Simulation summary

r2SCAN+rVV10 gives K2CuAlF6 (space group Fm-3m, No. 225) a cell volume per atom of 12.8 Å3/atom.
DFT-r2SCAN gives Co3Ni4Ga5 (space group P-3m1, No. 164) a cell volume per atom of 11.8 Å3/atom.
r2SCANh gives Y7Al16SbN24 (space group Pm, No. 6) a cell volume per atom of 12.4 Å3/atom.
r2SCAN+U predicts that Sr40YCu15O64 (space group I-4m2, No. 119) has a cell volume per atom of 14.3 Å3/atom.
DFT-r2SCAN gives KGa11O17 (space group P6_3/mmc, No. 194) a cell volume per atom of 12.0 Å3/atom.
DFT-r2SCAN gives Mg11Zn4InS16 (space group I4/mmm, No. 139) a cell volume per atom of 17.6 Å3/atom.
DFT-r2SCAN gives Os4TlSb12 (space group Im-3, No. 204) a cell volume per atom of 24.5 Å3/atom.
DFT-r2SCAN predicts that Ru4Pt3 (space group I4/mmm, No. 139) has a cell volume per atom of 14.3 Å3/atom.
DFT-r2SCAN predicts that Sr2LaV2O7 (space group P4bm) has a cell volume per atom of 12.6 Å3/atom.
DFT-r2SCAN predicts that MnAl2Si (space group P4/nmm, No. 129) has a cell volume per atom of 13.0 Å3/atom.
DFT-r2SCAN gives Ni12In2AlTe2 (space group I4mm, No. 107) a cell volume per atom of 13.5 Å3/atom.
HSE06+D3 gives Nd2Se3 (space group Pnma, No. 62) a cell volume per atom of 25.4 Å3/atom.